{"compound": "amorphous InGaZnO4", "system": "O atom (neighbours Ga at 1.93 Å (which has 6 O), Zn at 1.94 Å (5 O), In at 2.07 Å (5 O)), defect-free, quenched sample 5, 1 eV broadening, energy scale calibrated to ZnO's measured peak", "method": "LAK with a full core hole on r2SCAN geometries", "remark": "not checked against measurements; a learned potential made the glass", "O K-edge absorption intensity at the top of peak 1 of 3 (as a cross section) [Mb]": 1.08, "O K-edge absorption cross section at the 2nd of 3 peaks [Mb]": 0.68, "O K-edge XANES peak cross-section (peak 3 of 3) [Mb]": 0.38}